Computed values

Cu₂InSeS₂ in Cc by r2SCAN meta-GGA -> resistivity times mean free path along worst axis 31.8 ×10⁻¹⁶ Ω m²
ScPd₆Sb₂ in C2/m by r2SCAN meta-GGA -> interband ε2 (0.5 eV) 58, interband ε2 (0.75 eV) 46, interband ε2 (1 eV) 37, interband ε2 (1.25 eV) 27, interband ε2 (1.5 eV) 19, interband ε2 (2 eV) 15
NiAuZn in Cm by r2SCAN meta-GGA -> absorption of a small sphere in water (400 to 700 nm) 16 μm²/μm³, absorption of a small sphere in water (700 to 1350 nm) 4.7 μm²/μm³
BaBiCuSe₃ in P2₁/m by r2SCAN + SOC -> valence spin splitting 0.00 meV, valence spin splitting coefficient α 0.00 eV Å, conduction spin splitting 0.00 meV, conduction spin splitting coefficient α 0.00 eV Å
Ra2Ag5AmS6 in C2/m by r2SCAN meta-GGA -> mean Bader charge (Ag) 0.33 e, mean Bader charge (Ra) 1.52 e, mean Bader charge (Am) 1.75 e, mean Bader charge (S) -1.08 e
Rb₂CuRhCl₆ in Fm3̄m by r2SCAN meta-GGA -> energy above hull 16 meV/atom, cohesive energy 3.26 eV/atom, density 3.93 g/cm³
C₁₂H₁₂O₂ in P2₁/c by r2SCAN+rVV10 -> mean Bader basin volume (C) 9.9 Å³, mean Bader basin volume (H) 6.1 Å³, mean Bader basin volume (O) 13.6 Å³
BaNi3Ge2 in P63/mmc by r2SCAN meta-GGA -> electrons per atom (filled shells, Ba 5p) 5.9, band centre from the Fermi level (filled shells, Ba 5p) -13.73 eV, electrons per atom (filled shells, Ni 3d) 8.9, band centre from the Fermi level (filled shells, Ni 3d) -1.87 eV, electrons per atom (filled shells, Ge 4s) 1.6, band centre from the Fermi level (filled shells, Ge 4s) -8.92 eV
C₁₈H₁₄Br₄N₂O₆ in P1̄ by r2SCAN+rVV10 -> field gradient Vzz (N) -2.52 ×10²¹ V/m², field gradient's asymmetry (N) 0.58, quadrupole coupling size (N) 1.25 MHz, highest NQR line (N) 1.12 MHz
Ag₃Pd₃IrO₈ in C2/m by r2SCAN meta-GGA -> states at the Fermi level per eV per atom of its element (Ag 4d) 0.077, states at the Fermi level per eV per atom of its element (Pd 4d) 0.17, states at the Fermi level per eV per atom of its element (Ir 5d) 0.91, states at the Fermi level per eV per atom of its element (O 2p) 0.16
ZrIn₅ in P4/mmm by r2SCAN meta-GGA -> nearest neighbours (Zr–In) 3.12 Å, nearest neighbours (In–In) 3.18 Å
C₁₃H₁₁N₃O₂ in P1̄ by r2SCAN+rVV10 -> electrons per atom (filled shells, N 2p) 3.8, band centre from the valence band top (filled shells, N 2p) -4.22 eV
LiCa₄Ag₃ in Pmm2 by r2SCAN meta-GGA -> mean Bader charge (Li) 0.82 e, mean Bader charge (Ca) 1.28 e, mean Bader charge (Ag) -1.88 e
C₅H₄Br₁₃Cu₅N in P1̄ by r2SCAN+rVV10 -> hole density of states mass 4.5 m_e, effective density of valence states at 300 K 2.4e+20 per cm³, distance to the next valence band of its spin 0.02 eV, distance to the valence top of the other spin 0.30 eV
RhPdPt in Pmmn by r2SCAN meta-GGA -> mean Bader basin volume (Rh) 13.7 Å³, mean Bader basin volume (Pd) 14.1 Å³, mean Bader basin volume (Pt) 16.0 Å³
Rb₂Al₂O(OH)₆ in Aea2 by r2SCAN meta-GGA -> electron mass (along b) 0.46 m_e, electron mass (along a) 0.47 m_e, electron mass (along c) 0.47 m_e